DFT results

According to rev-vdW-DF2, the reaction cyclo[C(CH2CH3)CH(O)CHCHCHCH]* → PhEt* + O* on Ru(10-15) (PhEt: ethylbenzene) has a C-O distance in the transition state (breaking bond) of 1.74 Å, a magnitude of the transition state's imaginary frequency (rigid slab) of 334 cm-1, a net Bader charge on the adsorbate in the transition state of -0.88 e and a zero-point correction to the forward barrier of -0.02 eV.
At the rev-vdW-DF2 level, the dissociation of adsorbed CH2C(O)O into adsorbed CH2CO and O on Cu(111) shows a C-O distance in the transition state (breaking bond) of 2.27 Å, a magnitude of the transition state's imaginary frequency (rigid slab) of 150 cm-1, a net Bader charge on the adsorbate in the transition state of -0.90 e and a zero-point correction to the forward barrier of -0.07 eV.
According to rev-vdW-DF2, scission of surface-bound CH3OH into surface-bound CH3 and OH on Mo(111) has a C-O distance in the transition state (breaking bond) of 1.85 Å, a magnitude of the transition state's imaginary frequency (rigid slab) of 521 cm-1, a net Bader charge on the adsorbate in the transition state of -0.41 e and a zero-point correction to the forward barrier of -0.14 eV.
At the rev-vdW-DF2 level, the elementary step CH3CCC(CH3)O* + * → CH3CCCCH3* + O* on RuAl(100) with Al termination shows a C-O distance in the transition state (breaking bond) of 1.91 Å, a magnitude of the transition state's imaginary frequency (rigid slab) of 230 cm-1, a net Bader charge on the adsorbate in the transition state of -3.08 e and a zero-point correction to the forward barrier of -0.08 eV.
According to rev-vdW-DF2, the reaction HCO* → CH* + O* on Si-terminated Mo3Si(110) has a C-O distance in the transition state (breaking bond) of 1.79 Å, a magnitude of the transition state's imaginary frequency (rigid slab) of 511 cm-1, a net Bader charge on the adsorbate in the transition state of -1.80 e and a zero-point correction to the forward barrier of -0.04 eV.
According to rev-vdW-DF2, cleavage of oxygen from surface-bound CH3CCHC(CH2)O, with CH3CCHCCH2 and O both staying adsorbed, on θ-CuAl2(001) terminated by aluminum has a C-O distance in the transition state (breaking bond) of 1.97 Å, a magnitude of the transition state's imaginary frequency (rigid slab) of 304 cm-1, a net Bader charge on the adsorbate in the transition state of -3.14 e and a zero-point correction to the forward barrier of -0.06 eV.
According to rev-vdW-DF2, C–O bond cleavage in chemisorbed CO, leaving C and O adatoms on W(110) has a C-O distance in the transition state (breaking bond) of 1.88 Å, a magnitude of the transition state's imaginary frequency (rigid slab) of 475 cm-1, a net Bader charge on the adsorbate in the transition state of -1.74 e and a zero-point correction to the forward barrier of -0.05 eV.
According to rev-vdW-DF2, the dissociation of adsorbed CH2CH(CH2)O into adsorbed CH2CHCH2 and O on Rh(211) has a C-O distance in the transition state (breaking bond) of 1.84 Å, a magnitude of the transition state's imaginary frequency (rigid slab) of 391 cm-1, a net Bader charge on the adsorbate in the transition state of -0.71 e and a zero-point correction to the forward barrier of -0.05 eV.
According to rev-vdW-DF2, CH3C(CH3)O_ads → CH3CCH3_ads + O_ads on silicon-terminated TiSi2(111) with the C54 structure has a C-O distance in the transition state (breaking bond) of 2.12 Å, a magnitude of the transition state's imaginary frequency (rigid slab) of 307 cm-1, a net Bader charge on the adsorbate in the transition state of -1.65 e and a zero-point correction to the forward barrier of -0.07 eV.
According to rev-vdW-DF2, the reaction HCHO* → CH2* + O* on Ir(111) has a C-O distance in the transition state (breaking bond) of 2.16 Å, a magnitude of the transition state's imaginary frequency (rigid slab) of 359 cm-1, a net Bader charge on the adsorbate in the transition state of -0.67 e and a zero-point correction to the forward barrier of -0.09 eV.
According to rev-vdW-DF2, COH* → OH* + C* on Si-terminated NbSi2(10-12) has a C-O distance in the transition state (breaking bond) of 1.89 Å, a magnitude of the transition state's imaginary frequency (rigid slab) of 382 cm-1, a net Bader charge on the adsorbate in the transition state of -2.19 e and a zero-point correction to the forward barrier of -0.04 eV.
At the rev-vdW-DF2 level, the reaction COH* → OH* + C* on Si-terminated hexagonal MoSi2(10-11) shows a C-O distance in the transition state (breaking bond) of 1.83 Å, a magnitude of the transition state's imaginary frequency (rigid slab) of 271 cm-1, a net Bader charge on the adsorbate in the transition state of -2.16 e and a zero-point correction to the forward barrier of -0.05 eV.